CsTiCl3 (P63/mmc): theory against experiment

Formation energy
- calculated, r2SCAN+U+rVV10: -2.11 eV/atom
- calculated, DFT-r2SCAN: -2.077 eV/atom
- calculated, r2SCAN+rVV10: -2.146 eV/atom
- calculated, PET-OMat-S (machine-learned potential): -1.872 eV/atom
- calculated, DFT-PBE: -1.727 eV/atom
- measured: -245.7 kcal/mol, or -2.131 eV/atom (formation enthalpy)